When gaseous SiF3(OSiH3)⁻ (doublet, anion of: trifluoro(siloxy)silane) is calculated with ωB97X-D3(BJ) (remark: the ion is at best metastable), the largest F-Si-O angle (at the central atom) is 162 degrees.
We ran ωB97X-D3(BJ) on gaseous SiF4(thf) (name: tetrafluoro(tetrahydrofuran)silicon) and found that its largest F-Si-O angle is 179 degrees.
We ran ωB97X-D3(BJ) on gaseous SiF3(OiPr)⁻ (doublet, anion of: trifluoro(isopropoxy)silane) (remark: the ion is at best metastable) and found that its largest F-Si-O angle is 106 degrees.